At the ωB97M-V//ωB97X-D3(BJ) level, gaseous Co(CF3)(CO)4 (name: tetracarbonyl(trifluoromethyl)cobalt) shows a cobalt 3d content of the orbital containing the added electron in the relaxed negative ion of 35 %, a carbon 2p content of the orbital containing the added electron in the relaxed negative ion of 30 %, an oxygen 2p content of the orbital containing the added electron in the relaxed negative ion of 14 %, a carbon 2s content of the orbital containing the added electron in the relaxed negative ion of 14 %, a residual weight of the relaxed anion's extra-electron orbital after projecting out the occupied free-atom shells of 4 % and an rms radius of the added electron's orbital at the anion equilibrium geometry of 1.8 Å.